Computed values

HSE06 gives HgPbZn₃S₃Te₂ [Cm] a mean bond length between the Pb site and its 4 nearest neighbours of 2.955 Å.
r2SCAN predicts that Pb₂Zn₂STe₂Se [Pm] has a mean bond length between the Pb site and its 4 nearest neighbours of 3.042 Å.